Computed values

According to r2SCAN, Hf₁₃Mo₃N₁₆ [No. 65] has a volumetric mass density of 11.55 g/cm³, a decomposition energy (negative if stable) of 114 meV per atom, an E_coh per atom of 7.11 eV/atom and a N(E_F) of 0.16 per eV per atom.
According to r2SCAN, Y₂Ru [No. 58] has a bulk modulus K of 59 GPa.
At the r2SCAN level, LiZr₂N₃ [No. 164] shows a net magnetic moment μ of 0.00 μB/atom.
At the r2SCAN level, Na₄B₂O₅ [No. 15] shows a calculated band gap E_g of 4.10 eV.
According to r2SCAN, a (122̄)-oriented Pt₁₄CuGe surface [No. 10] has an E_surf of 1.60 J m-2.
At the r2SCAN level, Ba2Nb7O8F2 [I4/mmm] shows a formation enthalpy of -2.57 eV/atom.
At the r2SCAN+U level, the (001) surface of MoO3-II [P21/m] shows an E_surf of 0.07 J m-2.
According to r2SCAN, Sr₂Ca₄PbSiO₂ [No. 139] has a cell volume per atom of 23.3 Å3/atom.